Calculated properties

compound & case & functional & remark & result \\
\hline
H interstitial (H_i) near the interface, m-HfO2(001) on a-SiO2 & 4.4 Å into the amorphous SiO2 from interface 2, bonded to 1 O at charge +1, bonded to 1 Si at charge -1 & r2SCAN & one site in one model; its depth differs with its charge; the same calculation in HSE06 missed its lab check & effective correlation energy U (negative for negative-U behavior), charge state 0 -1.96 eV \\
near-interfacial V_O in an amorphous HfO2/Al2O3 bilayer, both layers amorphous & 4.2 Å into the amorphous Al2O3 from interface 2, at a site bonded to 3 Al & HSE06 & one site in one model; a nearby site is lower; a lower state of another sort isn't counted; a lower structure may be missing; this method missed its lab check & effective correlation energy U (negative for negative-U behavior), charge state +1 -1.21 eV \\
H_i near the a-SiO2/a-InGaZnO4 interface & 1.0 Å into the amorphous InGaZnO4 from interface 1, bonded to 1 O at charge +1, bonded to 2 Ga at charge -1 & r2SCAN & one site in one model; the same calculation in HSE06 missed its lab check & effective correlation energy U (negative for negative-U behavior), charge state 0 -3.80 eV \\
H interstitial defect near the Al2O3–Al0.25Ga0.75N(0001) interface & 4.6 Å into the Al0.25Ga0.75N from interface 1, the Ga face, (0001), of Al0.25Ga0.75N against Al2O3, bonded to 1 N at charge +1, bonded to 1 Al + 2 Ga at charge -1 & r2SCAN & one site in one model; the H stays a proton, with its electrons on the stack's own atoms; its depth differs with its charge; the same calculation in HSE06 missed its lab check & effective correlation energy U (negative for negative-U behavior), charge state 0 -1.56 eV \\
interstitial molecular O2 in amorphous In-Ga-Zn-O with In:Ga:Zn of 2:1:2 & at a site beside a void where it rests at charge 0 as a triplet O2 molecule, with O bonded to Zn at 2.35 Å, and O bonded to In at 2.56 Å & r2SCAN & a learned potential made the glass; not checked against measurements, and a related check on crystals missed; one site in one model & effective correlation energy U 0.13 eV \\
interstitial oxygen in amorphous indium gallium oxide (In:Ga = 2:1) & at a site where it rests at charge 0 as a peroxide ion, with O bonded to Ga at 2.02 Å, Ga at 2.02 Å, In at 2.30 Å, and O bonded to In at 2.20 Å, In at 2.21 Å & HSE06 & a learned potential made the glass; not checked against measurements, and a related check on crystals missed; a single hole may be bound too weakly; one site in one model & effective correlation energy U -0.89 eV \\
H_i close to the Si(001)–Si4O5N2 boundary & 0.5 Å into the Si from interface 2, bonded to 1 N at charge +1, bonded to 1 Si at charge -1 & r2SCAN & one site in one model; its depth differs with its charge; the same calculation in HSE06 missed its lab check & effective correlation energy U (negative for negative-U behavior), charge state 0 -0.62 eV \\
interstitial H near the interface of Al2O3 on As-terminated In0.5Ga0.5As(001) & 1.3 Å into the In0.5Ga0.5As from interface 2, the lower As-terminated (001) face of In0.5Ga0.5As against Al2O3, bonded to 1 As at charge +1, bonded to 1 As at charge -1 & r2SCAN & one site in one model; not converged with the cell's size; a charge may be bound only by the small cell; the same calculation in HSE06 missed its lab check & effective correlation energy U (negative for negative-U behavior), charge state 0 -0.17 eV \\
hole-induced peroxide defect (self-trapped holes, net charge +2) in amorphous In-Ga-Zn oxide of atomic ratio In:Ga:Zn = 2:3:1 & on atoms within a few Å of an O site at the top of the valence band, originally bonded to Zn at 1.90 Å, Zn at 1.92 Å, In at 2.07 Å & HISS & a learned potential made the glass; not checked against measurements, and a related check on crystals missed; a single hole may be bound too weakly; one site in one model & effective correlation energy U -0.64 eV \\
N on O's site in amorphous In-Ga-Zn oxide (In:Ga:Zn = 5:1:6) & at an O site originally bonded to Ga at 1.83 Å, Zn at 1.90 Å, In at 2.20 Å & DD-PBE0 & a learned potential made the glass; not checked against measurements, and a related check on crystals missed; a single hole may be bound too weakly; one site in one model & effective correlation energy U 0.11 eV \\
interstitial O near the interface of amorphous HfO2 on amorphous InGaZnO4 & 1.4 Å into the amorphous InGaZnO4 from interface 1, bonded to 1 O at charge +2, bonded to 1 Ga + 3 Zn at charge -2 & HSE06 & one site in one model; includes a wider rearrangement of the stack; the defect moves or rebonds away from this site; not converged with the cell's size; this method missed its lab check & effective correlation energy U (negative for negative-U behavior), charge state +1 -0.99 eV \\
substitutional N at the O site in low-density amorphous InGaZnO4 (ρ = 5.24 g/cm³) & at an O site originally bonded to Ga at 1.81 Å, Ga at 1.85 Å, Zn at 2.01 Å & HSE06 & a learned potential made the glass; not checked against measurements, and a related check on crystals missed; a single hole may be bound too weakly; one site in one model; may include the glass's own relaxation; includes a lasting rearrangement of the glass & effective correlation energy U 0.63 eV \\
holes self-trapped as a peroxide in the +2 charge state in amorphous gallium zinc oxide (Ga:Zn atomic ratio 5:1) & on atoms within a few Å of an O site at the top of the valence band, originally bonded to Ga at 1.86 Å, Zn at 1.96 Å, Zn at 1.97 Å, Ga at 2.14 Å & HISS & a learned potential made the glass; not checked against measurements, and a related check on crystals missed; a single hole may be bound too weakly; one site in one model & effective correlation energy U -0.42 eV \\
interstitial molecular O2 in amorphous In-Ga-Zn-O with In:Ga:Zn of 1:1:2 & mean over sites beside voids & HSE06 (relaxed in HSE06) & a learned potential made the glass; not checked against measurements, and a related check on crystals missed & effective correlation energy U 0.06 eV \\
an N vacancy near the interface of Si3N4 on Si(001) & 2.1 Å into the amorphous Si3N4 from interface 1, at a site bonded to 3 Si & r2SCAN & one site in one model; the same calculation in HSE06 missed its lab check & effective correlation energy U (negative for negative-U behavior), charge state 0 0.67 eV \\
near-interfacial V_O in an amorphous Al2O3/InGa3Zn2O8 bilayer, both layers amorphous & 3.0 Å into the amorphous Al2O3 from interface 1, at a site bonded to 3 Al & HSE06 & one site in one model; a nearby site is lower; a lower state of another sort isn't counted; a lower structure may be missing; this method missed its lab check & effective correlation energy U (negative for negative-U behavior), charge state +1 -0.39 eV \\
an O vacancy near the interface of nitrided SiO2 on the polar faces of 4H-SiC & 5.4 Å into the amorphous SiO2 from interface 2, the C face, (000-1), of 4H-SiC against nitrided SiO2, at a site bonded to 2 Si & r2SCAN & one site in one model; a lower state of another sort isn't counted; not converged with the cell's size; the same calculation in HSE06 missed its lab check & effective correlation energy U (negative for negative-U behavior), charge state +1 -0.50 eV \\
near-interfacial V_O in an amorphous HfO2/In2O3 bilayer, both layers amorphous & 0.5 Å into the amorphous In2O3 from interface 2, at a site bonded to 1 Hf + 2 In & TASK & one site in one model; a nearby site is lower; a lower state of another sort isn't counted; not converged with the cell's size; a lower structure may be missing; the same calculation in HSE06 missed its lab check & effective correlation energy U (negative for negative-U behavior), charge state +1 -0.88 eV \\
SiO2 on Si(001) (model 3) & Si dangling bond (backed by three Si, a model of the Pb1 centre) near the interface, 1.1 Å into the Si from interface 1 & HSE06 & one site in one model; this method failed its lab check & effective correlation energy U (negative for negative-U behavior), charge state 0 0.96 eV \\
near-interfacial V_O in an amorphous Al2O3/SiO2 bilayer, both layers amorphous & 5.9 Å into the amorphous SiO2 from interface 1, at a site bonded to 2 Si & r2SCAN & one site in one model; not converged with the cell's size; the same calculation in HSE06 missed its lab check & effective correlation energy U (negative for negative-U behavior), charge state +1 0.17 eV; effective correlation energy U (negative for negative-U behavior), charge state 0 2.95 eV; effective correlation energy U (negative for negative-U behavior), charge state -1 0.51 eV \\
N-for-O substitution in amorphous In-Ga oxide with 1 In to every 1 Ga & at an O site originally bonded to Ga at 1.83 Å, In at 2.09 Å, In at 2.10 Å & HSE06 (relaxed in HSE06) & a learned potential made the glass; not checked against measurements, and a related check on crystals missed; one site in one model; includes a lasting rearrangement of the glass & effective correlation energy U 1.47 eV \\
interstitial O in amorphous In-Ga-Zn oxide (In:Ga:Zn = 1:1:4) & at a site where it rests at charge 0 as a peroxide ion, with O bonded to Ga at 1.87 Å, Zn at 2.01 Å, and O bonded to In at 2.10 Å, Ga at 2.16 Å & HSE06 (relaxed in HSE06) & a learned potential made the glass; not checked against measurements, and a related check on crystals missed; one site in one model; includes a lasting rearrangement of the glass & effective correlation energy U -0.37 eV \\
near-interfacial V_O in an amorphous Al2O3/InGaZn4O7 bilayer, both layers amorphous & 1.4 Å into the amorphous InGaZn4O7 from interface 2, at a site bonded to 2 In + 2 Zn & HSE06 & one site in one model; not converged with the cell's size; a lower structure may be missing; this method missed its lab check & effective correlation energy U (negative for negative-U behavior), charge state +1 -0.66 eV \\
N-for-O substitution in amorphous In-Zn oxide with 1 In to every 3 Zn & mean over sites & r2SCAN & a learned potential made the glass; not checked against measurements, and a related check on crystals missed; a single hole may be bound too weakly & effective correlation energy U 0.24 eV \\
N_O in amorphous In-Ga-Zn-O (In:Ga:Zn = 5:1:3) & at an O site originally bonded to Zn at 1.91 Å, Zn at 1.99 Å, In at 2.25 Å & r2SCAN & a learned potential made the glass; not checked against measurements, and a related check on crystals missed; a single hole may be bound too weakly; one site in one model & effective correlation energy U -0.13 eV \\
single oxygen vacancy near the interface between (100)-oriented orthorhombic Hf0.5Zr0.5O2 and the amorphous SiO2 beneath it & 5.9 Å into the orthorhombic Hf0.5Zr0.5O2 from interface 1, at a site bonded to 1 Hf + 2 Zr & TASK & one site in one model; the same calculation in HSE06 missed its lab check & effective correlation energy U (negative for negative-U behavior), charge state +1 0.52 eV; effective correlation energy U (negative for negative-U behavior), charge state 0 0.93 eV; effective correlation energy U (negative for negative-U behavior), charge state -1 0.04 eV \\
hole-induced peroxide defect (self-trapped holes, net charge +2) in amorphous In-Ga-Zn oxide of atomic ratio In:Ga:Zn = 3:1:2 & on atoms within a few Å of an O site at the top of the valence band, originally bonded to Zn at 1.93 Å, Zn at 1.95 Å, Zn at 2.12 Å, In at 2.22 Å & DD-PBE0 & a learned potential made the glass; not checked against measurements, and a related check on crystals missed; a single hole may be bound too weakly; one site in one model & effective correlation energy U 0.00 eV \\
an O vacancy near the interface of HfO2/SiO2 on Si(001) & 0.1 Å into the amorphous HfO2 from interface 2, the first interface of SiO2 with HfO2, at a site bonded to 2 Hf + 1 Si & HSE06 & one site in one model; a nearby site is lower; a lower state of another sort isn't counted; the defect moves or rebonds away from this site; includes a wider rearrangement of the stack; not converged with the cell's size; a lower structure may be missing; this method missed its lab check & effective correlation energy U (negative for negative-U behavior), charge state +1 -2.28 eV \\
N_O in amorphous In-Ga-Zn-O (In:Ga:Zn = 10:1:1) & at an O site originally bonded to Ga at 1.84 Å, Ga at 1.86 Å, Zn at 1.94 Å & DD-PBE0 & a learned potential made the glass; not checked against measurements, and a related check on crystals missed; a single hole may be bound too weakly; one site in one model; includes a lasting rearrangement of the glass & effective correlation energy U 0.05 eV \\
holes self-trapped as a peroxide in the +2 charge state in amorphous indium zinc oxide (In:Zn atomic ratio 1:5) & on atoms within a few Å of an O site at the top of the valence band, originally bonded to Zn at 1.88 Å, Zn at 2.01 Å, Zn at 2.06 Å, Zn at 2.09 Å & DD-PBE0 & a learned potential made the glass; not checked against measurements, and a related check on crystals missed; a single hole may be bound too weakly; one site in one model & effective correlation energy U -0.76 eV \\
interstitial O near the interface of amorphous Al2O3 on amorphous InGaZnO4 & 5.3 Å into the amorphous InGaZnO4 from interface 2, bonded to 1 Ga + 1 O + 1 Zn at charge +2, bonded to 1 Ga + 2 In at charge -2 & HSE06 & one site in one model; the defect moves or rebonds away from this site; its depth differs with its charge; this method missed its lab check & effective correlation energy U (negative for negative-U behavior), charge state +1 0.36 eV \\
N_O in amorphous In-Ga-Zn-O (In:Ga:Zn = 1:3:2) & at an O site originally bonded to Ga at 1.82 Å, Ga at 1.83 Å, Zn at 1.99 Å & HSE06 (relaxed in HSE06) & a learned potential made the glass; not checked against measurements, and a related check on crystals missed; one site in one model & effective correlation energy U 0.02 eV \\